Simulation summary

crystal & functional & remark & result \\
\hline
fcc Cu(111) with a tetragonal CuMnAs(100) overlayer, lattice match 2 & r2SCAN+rVV10 & - & work of separation 2.57 J/m²; shortest distance across 2.38 Å; contact potential -0.801 eV \\
rhombohedral Bi2Te3(0001) with a SiC(110) (F-43m) overlayer & r2SCAN+rVV10 & - & work of separation 0.514 J/m²; shortest distance across 2.23 Å; interface dipole 0.455 eV \\
orthorhombic CaZrO3(001) with a rhombohedral B13C2(01-12) overlayer & r2SCAN+rVV10 & this method failed a lab check: work of separation & work of separation 2.33 J/m² \\
P63/mmc Cr2AlC(0001) on Fm-3m ZrN(100) & r2SCAN+rVV10 & - & work of separation 2.91 J/m²; shortest distance across 2.11 Å; contact potential 2.51 eV \\
hexagonal Sc5Ge3(10-10) with a tetragonal Sn(100) overlayer & r2SCAN+rVV10 & - & work of separation 2.05 J/m²; shortest distance across 2.93 Å; contact potential 0.968 eV \\
hexagonal AcCl3(10-10) with a CsCl-type ErMg(111) overlayer & r2SCAN+rVV10 & this method failed a lab check: work of separation & work of separation 0.595 J/m² \\
monoclinic TiS3(001) with a tetragonal Ba2OTe(001) overlayer & r2SCAN+rVV10 & - & work of separation 0.410 J/m²; shortest distance across 3.48 Å; interface dipole -0.831 eV \\
orthorhombic PtGe2(101) with an orthorhombic AuSn4(010) overlayer & r2SCAN+rVV10 & - & work of separation 1.51 J/m²; shortest distance across 2.68 Å; contact potential -0.565 eV \\
cubic InP(110) with a tetragonal HgCdTe2(100) [zincblende (110)] overlayer & r2SCAN+rVV10 & - & work of separation 0.568 J/m²; shortest distance across 2.48 Å; interface dipole 0.0607 eV \\
Fm-3m RbH(100) on P63/mmc MoTe2(0001) & r2SCAN+rVV10 & - & work of separation 0.248 J/m²; shortest distance across 3.78 Å; interface dipole -0.842 eV \\
P21/c Ca3WO6(10-1) on Fddd Ag2SO4(011) & r2SCAN+rVV10 & - & work of separation 1.19 J/m²; shortest distance across 2.10 Å; interface dipole 0.492 eV \\
Fm-3m LiI(100) on P42/mnm SnO2(110), fit 2 & r2SCAN+rVV10 & - & work of separation 0.765 J/m²; shortest distance across 1.84 Å; interface dipole -0.773 eV \\
scheelite-type CaWO4(112) with a wolframite-type InNbO4(010) overlayer & r2SCAN+rVV10 & - & work of separation 0.861 J/m²; shortest distance across 2.26 Å; interface dipole 0.0416 eV \\
tetragonal CuAlS2(110) with an orthorhombic Gd3NbO7(100) overlayer, lattice match 2 & r2SCAN+rVV10 & - & work of separation 1.66 J/m²; shortest distance across 1.72 Å; interface dipole -3.17 eV \\
polar orthorhombic ZrO2(100) with a cubic C(100) overlayer & r2SCAN+rVV10 & - & work of separation 2.82 J/m²; shortest distance across 1.43 Å; interface dipole 1.55 eV \\
C2/m Ni3Sn4(001) on Fm-3m Co2MnGe(100) & r2SCAN+rVV10 & - & work of separation 3.87 J/m²; shortest distance across 2.45 Å; contact potential 0.134 eV \\